Simulation summary

* Fe2Mg2OTe3 [P-4m2], spins up-up-down-down: sX-LDA magnetic moment 0.00 μB/atom
* orthorhombic NbMoTi2O8 [C222, #21]: LAK magnetic moment 0.25 μB/atom